DFT results

formula; symmetry; method; shear modulus of elasticity [GPa]; modulus of elasticity [GPa]; negative ratio of transverse to axial strain; crystal density [g/cm3]; bulk modulus B [GPa]; universal elastic anisotropy index
Ag2Cu7; I4/mmm; r²SCAN; 27.8; 78.3; 0.41; 9.54; 141; 32
MgMnO12P3Ti; Cc; r2SCAN+U; 47.5; 127; 0.34; 3.17; 131; 0.86
C20H25NO5; P1; r2SCAN+rVV10; 5.1; 13.4; 0.32; 1.42; 12.0; 0.80
Al3N5Sr3; P-1; r²SCAN; 57.5; 147; 0.28; 4.26; 112; 1.2